Computed values

Calculations on the etch step (*Ge)(*GeH)2Ge• + CCl4(g) → (*Ge)(*GeH)2GeCl + CCl3(g) (the dangling bond taking Cl from CCl4) on H-terminated Ge(110) (one H per surface Ge atom) (cell area 1.36 nm²) with r2SCAN+rVV10 (remark: its k-points omit Γ, so the gap may be too wide) yield a lowest unoccupied energy level of the slab relative to vacuum after the reaction step and removal of any gaseous product of -3.07 eV.